Calculated properties

- amorphous Al2O3 bearing 7.2 fluorine atoms per square nanometer, surface F atom (bonded to Al, and to In of the adsorbate; 0.1 Å below the adsorbate-free surface's top heavy atom; one of 2 alike) beside reacted InMe3 (split into C2H6In (on F) and CH3 (on Al)), coverage 0.90 per nm²: HSE06 ΔSCF on r2SCAN+rVV10 geometries (remark: its lab check passed, but had no case like this; one small patch, and a learned potential made the glass; the surface is metastable, as it has a lower form; other products may be lower) core-level F 1s binding energy (from the vacuum level of the adsorbate-free surface, calibrated to one measured line) 692.55 eV
- dehydrated amorphous SiO2 surface exposing strained silicon atoms and bearing 1.4 free OH groups per square nanometer, F atom (bonded to Si of the surface; one of 2 alike) of reacted HfF4 (split into F2Hf (on O) and 2 × F (on Si)), coverage 0.69 per nm²: r2SCAN ΔSCF on r2SCAN+rVV10 geometries (remark: its lab check passed, but had no case like this; one small patch, and a learned potential made the glass; the surface is metastable, as it has a lower form; other products may be lower) core-level F 1s binding energy (from the vacuum level of the adsorbate-free surface, calibrated to one measured line) 692.37 eV